First-principles data

We ran r2SCAN+rVV10 on Ge1 S4 Sm1 Tl1 in P2$_{1}$/m and found that its electron effective mass is 0.69 electron masses. We ran HSE on As4 Hf1 Ni2 Pt2 Zr2 in Pm and found that its computed band gap is 0.00 eV. We ran r2SCAN+U on Co3(BO3)2 in Pnnm and found that its gap slope with pressure is -13.0 meV/GPa, its computed gap slope with log volume is 1.98 eV, its log moment slope with log volume is 0.08 and its hydrostatic bulk modulus is 153 GPa. We ran r²SCAN on N1 Pd1 Pt1 Sr2 in P4/mmm and found that its states at Fermi level with spin-orbit coupling is 0.27 per eV per atom. We ran r²SCAN on Nb1 Pd6 Ti1 in P4/mmm and found that its mean Bader basin volume (Ti) is 9.8 Å³, its mean Bader basin volume (Nb) is 12.9 Å³ and its mean Bader basin volume (Pd) is 16.3 Å³. We ran r²SCAN on Al3 Cu2 Y1 in P6/mmm and found that its nearest neighbours (Cu–Al) is 2.53 Å and its nearest neighbours (Y–Cu) is 3.07 Å. We ran r2SCAN + spin-orbit coupling on Co5 Rh1 in C2/m and found that its magnetic anisotropy constant is 0.14 MJ/m³, its magnetic anisotropy energy is 0.013 meV per magnetic atom, its magnetic anisotropy field is 0.20 T, its magnetic hardness parameter is 0.24, its bound on the energy product is 256 kJ/m³ and its spin magnetisation is 1.80 T. We ran r²SCAN on Sr2Ir2Al in Immm and found that its resistivity times mean free path along worst axis is 38.7 ×10⁻¹⁶ Ω m².